Calculated properties

compound, system, theory, remark, result
reaction AlH2(N(CH3)3)* → AlH2* + N(CH3)3* on Al-terminated D023-ZrAl3(110), -, r2SCAN+rVV10//rev-vdW-DF2, this method puts whole depositions too far uphill, reaction energy (each species adsorbed separately) 0.12 eV
(101) face of α-cristobalite (SiO2) bearing 4.9 single silanols (≡Si–OH) per square nanometre, "reaction O-W(NtBu)2(NMe2)* + NH2 → O-W(NtBu)2(NMeCH2)* + NH3 (hydrogen abstraction by a radical; following O-H* + W(NtBu)2(NMe2)2 → O-W(NtBu)2(NMe2)* + HNMe2; the grafted W is bonded to one O of the surface), 1.63 nm² supercell", r2SCAN+rVV10, not checked against measurements, "reaction energy (from the separated reactants to the separated products) -0.81 eV; reaction energy (from the separated reactants to the adsorbed products, before desorption) -1.01 eV; desorption energy of the gaseous product 0.20 eV"